Calculated properties

GaRh$_{2}$BaAs in No. 107, (100) facet, 6.3 Å thick layer
functional: SevenNet-0 (machine-learned potential)
surface energy σ: 0.89 J/m^2

ordered AlAs$_{0.75}$Sb$_{0.25}$ in No. 8, $\mathrm{In_{Al}}$ center (site 3 of 6), 1 in every 24 substituted
functional: LDA
remark: doubtful: it includes the strain energy of another functional's geometry
energy of substitution: 0.42 eV

ordered MgS$_{0.5}$Se$_{0.5}$ in No. 59, (100) facet, 9.4 Å thick layer
functional: PBEsol
E$_{vac}$ − E$_{VBM}$: 4.90 eV

tetragonal CaSi$_{2}$
functional: PBEsol
density of states N(E) averaged over approximately E$_{F}$ ± 0.4 eV: 0.280 states/eV per atom

W$_{4}$Nb in No. 87
functional: HSE06
calculated energy gap: 0.00 eV

Au$_{2}$ZnF$_{8}$ in No. 14, $\mathrm{Ag_{Zn}}$ center, 1 in every 4 substituted
functional: PBEsol+D3
net spin magnetisation per cell: 1 μ_B
largest single-site spin moment (m$_{max}$): 0.457 μ_B

fluorite-type Al$_{2}$Pt, $\mathrm{Li_{Al}}$ center, 1 in every 16 substituted
functional: vdW-DF-C09
remark: doubtful: it includes the strain energy of another functional's geometry
energy of substitution: 0.90 eV

TaSr$_{2}$N$_{3}$ in No. 15, $\mathrm{P_{N}}$ center (site 1 of 4), 1 in every 12 substituted
functional: SCAN
remark: doubtful: it includes the strain energy of another functional's geometry
energy of substitution: 1.40 eV

Co$_{6}$Ta$_{3}$AsP$_{5}$ in No. 157, middle one of the dopant pairs
functional: HSE06
density of states N(E) averaged over approximately E$_{F}$ ± 0.4 eV: 0.372 states/eV per atom

NbAlC$_{2}$ in No. 166, (11$\bar{2}$0) facet, 9.3 Å thick layer
functional: PBEsol
electron work function: 4.46 eV

Pd4Ag3Cu in C2/m
functional: r²SCAN+SOC
density of states N(E) averaged over approximately E$_{F}$ ± 0.4 eV: 0.513 states/eV per atom

IrLaGe$_{2}$, (001)-oriented slab, thickness ≈ 9 Å
functional: PBEsol
density of states N(E) averaged over approximately E$_{F}$ ± 0.2 eV: 0.613 states/eV per atom

SnAuCa$_{4}$N$_{2}$ in No. 38, (010) facet, 8.7 Å thick layer
functional: BEEF-vdW
density of states N(E) averaged over approximately E$_{F}$ ± 0.2 eV: 0.496 states/eV per atom

PbY$_{6}$GeC$_{2}$ in No. 225
functional: HSE06
remark: doubtful: it includes the strain energy of another functional's geometry
E$_{form}$: -0.70 eV atom⁻¹

Al$_{3}$RhLa$_{3}$Ge$_{2}$ in No. 157, neutral $\mathrm{N_{i}}$ center, supercell of 27 atoms
functional: r2SCAN
largest displacement of a host atom: 0.350 Å

Cu2SnTe3 in Cc
functional: r2SCAN
volume: 28.7 Å³/atom

PbRhZrLi in No. 216
functional: r2SCAN
remark: doubtful
hole conductivity effective mass (directional harmonic mean): 0.579 m_0

RhLaP in No. 109, (110) facet, 7.2 Å thick layer
functional: HSEsol+SOC
remark: doubtful: it includes the strain energy of another functional's geometry
surface energy σ: 1.26 J/m^2

CaC$_{2}$-III, $\mathrm{B_{C}}$ center (5-fold site), 1 in every 16 substituted
functional: r²SCAN+D4
net spin magnetisation per cell: 1 μ_B
largest single-site spin moment (m$_{max}$): 0.182 μ_B

PtMnF$_{6}$ in No. 148, (10$\bar{1}$0) facet, 7.6 Å thick layer
functional: PBEsol+DMFT
remark: not the ground state
largest long-lived d-shell local moment in the paramagnetic state: 4.841 μ_B
highest instantaneous on-site magnetic moment of the d electrons: 4.858 μ_B

PdCo$_{4}$ in No. 164, (10$\bar{1}$0) facet, 8.8 Å thick layer
functional: PBEsol
surface energy σ: 2.18 J/m^2

Ga$_{2}$Co$_{2}$Sr in No. 139
functional: PBEsol+DMFT
largest long-lived d-shell local moment in the paramagnetic state: 0.161 μ_B
highest instantaneous on-site magnetic moment of the d electrons: 1.412 μ_B

Ca2Pt4AuSn3 in P-4m2, neutral Ca-on-Sn antisite (5-fold site), 30-atom cell
functional: WC
density of states N(E) averaged over approximately E$_{F}$ ± 0.4 eV: 0.418 states/eV per atom

NiAlMo$_{8}$W$_{2}$ in No. 2
functional: HISS
volume: 15.0 Å³/atom

Al$_{3}$Ti$_{2}$ in No. 83, (110) facet, 13.3 Å thick layer
functional: HSEsol
electron work function: 3.75 eV

Sn$_{6}$InCu$_{3}$Au$_{2}$ in No. 8, neutral $\mathrm{V_{Sn}}$ center (next to 2 Au, 3 Cu, 1 In and 3 Sn), supercell of 36 atoms
functional: PBEsol
density of states N(E) averaged over approximately E$_{F}$ ± 0.4 eV: 0.388 states/eV per atom

GaInLaCa in No. 216, (110) facet, 8.0 Å thick layer
functional: PBEsol
surface energy σ: 0.80 J/m^2

W2Mo2S3Te5 in P3m1
functional: BEEF-vdW
calculated HOMO-LUMO gap: 0.000 eV

SnCa$_{4}$P in No. 123, (101) facet, 4.1 Å thick layer
functional: PBEsol
density of states N(E) averaged over approximately E$_{F}$ ± 0.2 eV: 0.780 states/eV per atom

Ga6AlP5As2 in P1, Cd substituting for Ga (site 5 of 6), 1 in 12
functional: r2SCAN
lattice parameter a: 3.909 Å
b-axis lattice constant: 6.780 Å
c lattice constant: 11.80 Å
mean dopant-site bond length (CN = 4): 2.530 Å
relative variation of the volume per atom: 1.439 %

Rh$_{2}$La$_{5}$Ge in No. 69, $\mathrm{Ga_{Ge}}$ center, 1 in every 4 substituted
functional: r²SCAN+SOC
remark: doubtful: it includes the strain energy of another functional's geometry
energy of substitution: 0.77 eV

MnSc$_{2}$Ge$_{2}$ in No. 127, (100) facet, 6.5 Å thick layer
functional: r²SCAN+rVV10
remark: not the ground state; doubtful: it includes the strain energy of another functional's geometry
surface energy σ: 1.83 J/m^2